{"compound": "As2Se3 (amorphous)", "system": "reaction As-Se + HF → As-F + H-Se of one molecule with one As-Se bond, before the molecule arrives, at one 2.41 Å bond selected for its low-energy transition state, attacked As coordinated to 3 Se, leaving Se to 2 As at 89° to that bond", "method": "r²SCAN+rVV10", "remark": "a learned potential made the glass", "q_Bader(attacked As) [e]": 0.52, "Bader charge of the leaving selenium [e]": -0.36}
{"compound": "magnesia", "system": "Pt atom occupying a Mg lattice site, total magnetization (μB): 1 for q = -1, 0 for q = -2", "method": "DD-r²SCAN", "remark": "one vibration describes it poorly; such values missed their lab check", "S (q = -1, from the q = -2 geometry)": 130, "ħω_eff, charge state q = -1, along the -1/-2 configuration coordinate [meV]": 16, "S (q = -2, from the q = -1 geometry)": 100, "ħω_eff, charge state q = -2, along the -1/-2 configuration coordinate [meV]": 19, "PL FWHM (0 K, hole capture, initial charge -2) [eV]": 0.51}
{"compound": "the product complex of the gas-phase protolysis Ni(Me-amd)2 + HCOOH → Ni(Me-amd)(HCOO) + HMe-amd", "system": "singlet; HMe-amd: N,N'-dimethylacetamidine, Me-amd: N,N'-dimethylacetamidinate", "method": "ωB97X-D3(BJ)", "entropy difference ΔS vs. free reactants (298 K, 1 bar) [J/(mol K)]": -165.6, "Hirshfeld partial charge summed over the first reactant's atoms [e]": 0.28}
{"compound": "GaF3(01-12) (6-fold coordinated site)", "system": "ligand transfer F* + SiHCl(CH3)2 → Cl* + SiHF(CH3)2, which hands Cl to a top Ga atom (originally bonded to 6 F), 2.01 nm² supercell", "method": "HSE06-D3(BJ)//r²SCAN+rVV10", "remark": "r2SCAN+rVV10 missed its lab check on barriers; a lower path may exist; a more strongly bound state lies off this path", "Ea,overall (largest rise from any state to a later one, incl. desorption) [eV]": 1.21}
{"compound": "AlH3(N(CH3)3) adsorbed on Al-terminated RuAl(100) precovered with 1.9 chd per nm²", "system": "1.61 nm² cell, chd: 1,3-cyclohexadiene", "method": "rev-vdW-DF2", "remark": "this method missed its lab check on clean surfaces; the clean surface's cell may differ in width", "ΔE_ads relative to the clean surface (positive = weaker adsorption) [eV]": -0.18}
{"compound": "Al(N(CH3)2)(acac) adsorbed on Al-terminated NiAl(100)", "system": "acac: acetylacetonate", "method": "RPBE//rev-vdW-DF2", "remark": "the same calculation in rev-vdW-DF2 missed its lab check", "formation energy relative to Al(s), CH4(g), H2O(g), NH3(g) and H2(g) [eV]": 5.40}
{"compound": "tetragonal ZrO2:Al,W (P42/nmc, 12.5% Al and 6.25% W relative to all cations)", "system": "zero pressure, one Zr26Al4W2O64 SQS", "method": "DFT (r2SCAN)", "remark": "the same calculation in r2SCAN+rVV10 missed its lab check; the tetragonal cell is distorted, and is tetragonal only on average", "energy difference from the monoclinic phase, E − E_monoclinic [meV per formula unit]": 2.4}
{"compound": "reaction MoH2Cp2(g) + 7 NH3(g) → MoN(s) + 2 C2H2(g) + 6 HCN(g) + 23/2 H2(g)", "method": "RPBE//rev-vdW-DF2", "remark": "this method missed its lab check, putting depositions too far uphill", "electronic reaction energy ΔEr [eV]": 15.52, "Gibbs free energy of reaction at 200 °C and 1 bar partial pressure of each gas [eV]": 5.39, "Gibbs free energy of reaction at 300 °C and 1 bar partial pressure of each gas [eV]": 3.82, "Gibbs free energy of reaction at 400 °C and 1 bar partial pressure of each gas [eV]": 2.22}
{"compound": "beta-Ga2O3", "space_group": "C2/m", "system": "Zn on Ga's site next to interstitial H, charge +1, spin 1/2, on the Ga site with 4 O at a mean 1.84 Å, about C1 symmetry, nucleus: O with 3 Ga at 1.86 to 2.01 Å, 2.43 Å from the atom with the most spin", "method": "hybrid DFT (HSE06)", "isotropic hyperfine interaction with the oxygen-17 nucleus [MHz]": -46.9, "electron–nuclear dipolar coupling constant T for ¹⁷O (A∥ = A_iso + 2T) [MHz]": -34.4, "e²qQ/h for ¹⁷O [MHz]": 1.91, "asymmetry parameter of the electric-field-gradient (EFG) tensor": 0.14, "site spin magnetisation (Voronoi-cell integration) [electrons]": 0.202, "spin-up minus spin-down s occupation in the atom's PAW sphere [electrons]": 0.007}
{"compound": "α-quartz SiO2(0001) with 9.7 geminal silanol groups/nm², dosed with 5.6 HF/nm²", "system": "one impact of a neutral 25 eV Ar atom, normal incidence, aimed 0.1 Å from the highest Si atom, on a line passing 0.63 Å from O 3.1 Å above the top and 0.63 Å from H 2.6 Å above the top, slab at 0 K", "method": "r²SCAN molecular dynamics", "remark": "the total energy wasn't well conserved; one trajectory, not a mean", "maximum recoil energy Er,max of Si slab atoms [eV]": 1.33, "maximum recoil energy Er,max of O slab atoms [eV]": 11.08, "maximum recoil energy Er,max of H slab atoms [eV]": 0.84, "maximum recoil energy Er,max of F slab atoms [eV]": 5.98}
{"compound": "clean TiN(100) surface", "system": "Si atom (bonded to 2 H, and to N of the surface) of intact adsorbed SiH2, areal coverage of 0.86 per square nanometer", "method": "PBEsol ΔSCF on r²SCAN+rVV10 geometries", "remark": "its lab check passed, but had no case like this", "Si 2p3/2 BE (vs. EF, one-point calibration to experiment) [eV]": 100.53}
{"compound": "product complex of the gas-phase reaction MoO2(acac)2 + Si(NH2)3 → MoO(acac)2 + Si(O)(NH2)3", "system": "doublet; second reactant: a molecular model of a K centre, which is a threefold Si with an unpaired electron; surface modeled: silicon nitride; acac: acetylacetonate", "method": "ωB97M-V//ωB97X-D3(BJ) (ωB97X-V for some structures)", "remark": "not checked against measurements", "enthalpy relative to the separated reactants at 298 K [kJ/mol]": -380.4}
{"compound": "amorphous In-Ga-Zn oxide (In:Ga:Zn = 1:3:2)", "system": "O atom (bonded to 2 In and 2 Ga; 3.35 Å from the defect) at an O vacancy (charge +2; the missing O was bonded to 2 Ga and 1 Zn; nearest metals Ga at 1.9 Å, Zn at 2.1 Å, Ga at 2.6 Å, Ga at 3.2 Å and Zn at 3.3 Å)", "method": "DFT (r2SCAN)", "remark": "not checked against measurements; a learned potential made the glass; without the cell's charged background, about 0.2 eV higher per unit of positive charge; with the core hole its sign may differ", "O 1s XPS binding energy shift (initial-state approximation) referenced to the mean of all O sites in the defect-free film [eV]": 0.02, "initial-state chemical shift of the O 1s XPS binding energy from the same atom's defect-free value [eV]": -0.38}
{"compound": "monoclinic zirconium oxide", "system": "vanadium atom occupying a Zr lattice site, charge -1, spin 1, about C1 symmetry, nucleus: Zr with 7 O at 2.08 to 2.27 Å, 3.42 Å from the atom with the most spin", "method": "hybrid DFT (HSE06)", "remark": "hardly checked against measurements for such a metal; the isotropic part lacks core polarization", "⁹¹Zr anisotropic hyperfine coupling constant b (A∥ = a + 2b) [MHz]": -0.28}
{"compound": "4H-SiC", "space_group": "P63mc", "system": "C on Si's site next to a vacancy of Si, 4H polytype, charge -2, Cs symmetry, local vibrational mode: the 4th highest of 4 found about its light atoms, in a phonon gap", "method": "DFT (r2SCAN)", "remark": "the ground state's spin is unsure; further local modes may be missing", "fraction of the mode's kinetic energy on one C atom 1.71 Å from the defect C atom": 0.22, "fractional contribution of the defect's carbon atom to the kinetic energy of the mode": 0.16, "fraction of the mode's kinetic energy on one C atom 1.57 Å from the defect C atom": 0.10, "fraction of the mode's kinetic energy on one C atom 1.69 Å from the defect C atom": 0.03}
{"compound": "H12Si108 model of a-Si:H with 10% H", "system": "one Xe atom, at one cell's bottleneck, in a ring of 11 Si atoms, centred 2.19 Å from the nearest atom of the undisturbed glass, closest contact Xe to Si 2.90 Å, at the transition state", "method": "r²SCAN+rVV10", "remark": "a learned potential made the glass; bonds of the glass change; a lower path may be missing", "maximum guest harmonic frequency in the frozen-host approximation [1/cm]": 160, "2nd highest harmonic eigenfrequency of the guest with the glass immobilised [1/cm]": 140}
{"compound": "ferroelectric orthorhombic hafnium dioxide", "system": "O interstitial, total magnetization (μB): 1 for q = +1, 0 for q = 0", "method": "hybrid DFT (HSE06)", "remark": "one charge is never the lowest (negative U); such energies were too low in their lab check", "Eem^vert (e⁻ capture, initial q = +1) [eV]": 3.95, "vertical optical transition energy for hole ionization at q = +1 [eV]": 2.14}
{"compound": "Si(110) (rest of the surface covered with H)", "system": "reaction Ge2H5* + H* → GeH2* + GeH4(g) (elimination from an adsorbed fragment; the group's GeH3 leaves with the other site's H, and its Ge atom bonds to that site) at two bonded surface atoms (Ge-Ge2H5 and Ge-H), cell area 1.25 nm²", "method": "r²SCAN+rVV10", "zero-point correction to the reaction energy to the separated products [eV]": -0.05}
{"compound": "cleavage of chlorine from surface-bound AlH(CH3)Cl, with AlH(CH3) and Cl both staying adsorbed, on Ni2Al3(10-11) terminated by aluminum", "method": "RPBE//rev-vdW-DF2", "remark": "an earlier saddle may be higher", "activation energy from the adsorbed reactant [eV]": 0.26, "ETS − E(gas-phase reactant) [eV]": -1.47}
{"compound": "gas-phase oxidative addition of H2S to Ru(dmbd)(CO)2 to give RuH(dmbd)(SH)(CO)2", "system": "dmbd: 2,3-dimethylbutadiene", "method": "PW6B95-D3(BJ)//ωB97X-D3(BJ)", "remark": "the same calculation in ωB97M-V missed its lab check on activation energies", "activation enthalpy at 298 K relative to the separated reactants on the singlet surface [kJ/mol]": -29.3}
{"compound": "H interstitial in amorphous In-Ga-O (In:Ga = 1:5)", "system": "sample #2, 180 atoms", "method": "HISS + transition-state theory with r²SCAN prefactors", "remark": "a learned potential made the glass; the activation energy is too high, to judge by measurements", "log₁₀(D / cm² s⁻¹) in charge state +1 at 100 °C": -18.2, "log₁₀(D / cm² s⁻¹) in charge state +1 at 200 °C": -14.9, "log₁₀(D / cm² s⁻¹) in charge state +1 at 300 °C": -12.7, "log₁₀(D / cm² s⁻¹) in charge state +1 at 400 °C": -11.1}
{"compound": "β-phase Si3N4 (0001) surface functionalized with chlorine at 6.0 atoms/nm² and NH at 6.0 groups/nm²", "system": "etch step (*N)2(*NH)SiCl + H2O(g) → (*N)2SiCl(OH)···*NH2 (H2O adding across the Si-N back bond (to *NH)), cell area 1.50 nm²", "method": "HSE06-D3(BJ)//r²SCAN+rVV10 with a ωB97M-V cluster correction", "remark": "not checked against measurements", "E_ads = E(surface + reactant) − E(surface) − E(reactant) [eV]": -0.15}
{"compound": "reaction RuCp2* → Ru(Cp)* + (Cp)* on Ru(10-15) precovered with 8.9 CO per nm²", "system": "supercell area of 1.69 nm²", "method": "optB88-vdW//rev-vdW-DF2", "remark": "the same calculation in rev-vdW-DF2 missed its lab check on clean surfaces' barriers; the saddle has no imaginary mode on a rigid slab", "change in apparent activation energy relative to the clean surface, both measured from the gas phase [eV]": 2.48}
{"compound": "reaction of HF with AlCl2(H2O)–NHAl(OH)2(H2O) (model compound for AlN) that cleaves the Al–N linkage in aqueous solution", "system": "pathway with the entering group first bound to the metal, at 1 M etchant with 3 more explicit waters", "method": "PBE0-D3(BJ)/SMD//B3LYP-D4", "remark": "this method missed its lab check; the metal has fewer neighbors than in many solids, so may react far more easily than its film; the metal may hold too few waters; ωB97M-V's barriers on metals are below measured ones; forms with a further bridge, which can be much lower, were left out", "Δ‡G at 25 °C (greatest increase from the reactants or any preceding local minimum) [kJ/mol]": 49.0, "per-bond log10 TST rate (rate in s⁻¹) for 1 M etchant at T = 25 °C": 4.2}
{"compound": "a-In2O3", "system": "In atom (bonded to 5 O; 3.03 Å from the defect) at an O vacancy (charge +2; the missing O was bonded to 3 In; nearest metals In at 2.3 Å, In at 2.3 Å, In at 2.6 Å, In at 3.0 Å and In at 3.5 Å)", "method": "DFT (r2SCAN)", "remark": "such values missed their lab check, which had only other elements; a learned potential made the glass; includes a lasting rearrangement of the glass", "¹¹⁵In nuclear quadrupole coupling constant (C_Q) [MHz]": 200, "EFG tensor asymmetry": 0.09}
{"compound": "SiO2/4H-SiC(11-20)", "system": "O atom (bonded to 2 Si at 1.56 to 1.65 Å with an angle of 172°; 4.4 Å from the defect's centre; 4.6 Å into the amorphous SiO2 from the interface) at an O vacancy (charge -2; 2.0 Å into the amorphous SiO2 from the interface) in a stack", "method": "PBEsol ΔSCF on HSE06 geometries", "remark": "atoms' shifts narrowly missed their lab check; one small model of the interface; its carriers may lie in a trap of the stack's own; the defect has rebonded away from its first site; not converged with the cell's size", "ΔEB(O 1s) relative to the same atom in the defect-free system [eV]": -1.84, "initial-state contribution to the O 1s core-level shift relative to the same atom without the defect [eV]": -1.72}
{"compound": "O_i point defect near the SiO2-on-Si3N4 interface", "system": "depth of 0.5 Å in amorphous SiO2 from interface 2, 2 Si neighbor(s) in charge state +2, 2 Si neighbor(s) in charge state -2", "method": "DFT (r2SCAN)", "remark": "one site in one model; includes a wider rearrangement of the stack; the same calculation in HSE06 missed its lab check", "+1/0 trap level above the valence band edge of amorphous Si3N4 [eV]": 0.60}
{"compound": "surface step NH3* + O* → NH2* + OH* on the (100) face of iridium", "method": "harmonic transition-state theory on RPBE//rev-vdW-DF2", "remark": "a lower minimum lies just before the saddle", "log10 of the site-normalized forward rate constant in s⁻¹ at unit coverages, 200 °C": 6.5, "log10 of the site-normalized forward rate constant in s⁻¹ at unit coverages, 300 °C": 7.5, "log10 of the site-normalized forward rate constant in s⁻¹ at unit coverages, 400 °C": 8.1}
{"compound": "GaN", "space_group": "P63mc", "system": "ordered alloy with Sc on 1 of 4 Ga sites, wurtzite structure, neutral Ga3ScN4 cell of symmetry P3m1, Sc fills whole (0001) planes", "method": "DFT (r2SCAN)", "remark": "a metastable form, as the cell has a lower one with no load; good to about 1 Å³", "volume difference from the pure host crystal per scandium atom [Å^3]": 5.9}
{"compound": "amorphous indium gallium oxide with an atomic In:Ga ratio of 1:2", "system": "O atom (neighbours Ga at 1.83 Å (which has 4 O), In at 2.06 Å (5 O), In at 2.15 Å (5 O)), no defects, quench #5", "method": "LAK ΔSCF on r²SCAN geometries", "remark": "not checked against measurements; a learned potential made the glass", "O 1s binding energy relative to the average for oxygen in the defect-free film [eV]": 0.22}
{"compound": "TiTaN2", "space_group": "I41/amd", "system": "H migration by the interstitial mechanism", "method": "r²SCAN+rVV10 on rescaled r²SCAN geometries", "remark": "not checked against measurements; the real crystal is probably full of vacancies, unlike this ideal one", "3D migration energy barrier Em without zero-point correction [eV]": 1.03, "energy barrier to diffusion in 3D with zero-point vibrational energy from r2SCAN [eV]": 0.98}
{"compound": "amorphous indium gallium oxide with an atomic In:Ga ratio of 2:1", "system": "Ga atom (with a share of the trapped electrons; neighbours O at 1.87, 1.91 and 1.93 Å; nearest metal In at 2.93 Å; 1.49 Å from the defect) at an O vacancy (charge 0; the missing O was bonded to 1 In and 2 Ga; nearest metals Ga at 1.5 Å, In at 2.1 Å, Ga at 2.1 Å, In at 3.0 Å and In at 3.5 Å)", "method": "DFT (r2SCAN)", "remark": "such values missed their lab check; a learned potential made the glass", "C_Q (e²qQ/h) of ⁷¹Ga [MHz]": 19.4, "EFG tensor asymmetry": 0.64}